{"compound": "InMgCsAs2", "space_group": "C2/m", "method": "r2SCAN+rVV10", "mean net atomic charge of Cs from Bader analysis [e]": 0.76, "mean net atomic charge of Mg from Bader analysis [e]": 1.60, "mean net atomic charge of In from Bader analysis [e]": 0.69, "mean net atomic charge of As from Bader analysis [e]": -1.52}
{"compound": "RbHgCl2F", "space_group": "P21/m", "method": "r2SCAN+rVV10 shifted to the HSE06 gap", "n(589 nm) at 29° from c": 1.74, "refractive index n_b at 589 nm": 1.84, "n(589 nm) at 42° from the a axis": 1.86}
{"compound": "Sn2AlSc2", "space_group": "Immm", "method": "r²SCAN", "Sc-3d N(E_F) per eV per Sc atom": 0.81, "Al-3p N(E_F) per eV per Al atom": 0.22, "Sn-5s N(E_F) per eV per Sn atom": 0.019, "Sn-5p N(E_F) per eV per Sn atom": 0.19}
{"compound": "NbOCl2", "space_group": "C2/m", "method": "r2SCAN+rVV10", "average volume of niobium atoms by Bader partitioning [Å^3]": 11.2, "average volume of oxygen atoms by Bader partitioning [Å^3]": 14.4, "average volume of chlorine atoms by Bader partitioning [Å^3]": 27.2}
{"compound": "(NH4)2C4N12", "space_group": "C2/m", "method": "HSE06", "computed minimum vertical gap between the valence and conduction bands [eV]": 3.27, "computed SOC-corrected band gap [eV]": 3.21}
{"compound": "RuPS", "space_group": "P21", "method": "r²SCAN", "m_h* (9° from a) [m0]": 0.50, "effective hole mass parallel to b [m0]": 1.2, "hole effective mass at 9 degrees from the direction perpendicular to the ab plane [m0]": 3.8}
{"compound": "CuIrCoGe", "space_group": "F-43m", "method": "r²SCAN", "mean net atomic charge of Co from Bader analysis [e]": 0.27, "mean net atomic charge of Ir from Bader analysis [e]": -0.93, "mean net atomic charge of Cu from Bader analysis [e]": 0.22, "mean net atomic charge of Ge from Bader analysis [e]": 0.43}
{"compound": "Ga2PtSr2", "space_group": "C2/m", "method": "r²SCAN", "plasma energy [eV]": 3.21, "Fermi velocity v_F (rms) [×10⁵ m/s]": 4.20, "figure of merit ρ_0λ [×10⁻¹⁶ Ω m²]": 22.5, "minimum plasma frequency [eV]": 1.95, "maximum plasma frequency [eV]": 4.41, "product of resistivity and electron mean free path along the most favourable axis [×10⁻¹⁶ Ω m²]": 12.6}
{"compound": "Ta2V3C4", "space_group": "C2/m", "method": "r²SCAN", "5d-projected electron count per Ta site in the occupied bands": 3.9, "occupied Ta 5d band center relative to the Fermi level [eV]": -3.98, "3d-projected electron count per V site in the occupied bands": 3.8, "occupied V 3d band center relative to the Fermi level [eV]": -3.48, "2p-projected electron count per C site in the occupied bands": 3.3, "occupied C 2p band center relative to the Fermi level [eV]": -4.86}
{"compound": "IrFeCaSi2", "space_group": "I-4m2", "system": "Mössbauer hyperfine parameters of 193Ir", "method": "r²SCAN", "Ir isomer shift δ (vs. Ir metal) [mm/s]": 0.40}
{"compound": "VTiSr3O7", "space_group": "I4mm", "method": "r2SCAN+U", "magnetic moment per atom [μ_B/atom]": 0.00}
{"compound": "CrInSe3", "space_group": "Cmc21", "method": "r2SCAN+rVV10", "hole DOS effective mass [m0]": 0.72, "300 K effective density of valence-band states N_V [cm^-3]": 1.5e+19, "spacing between the uppermost valence band and the next one of like spin [eV]": 0.27}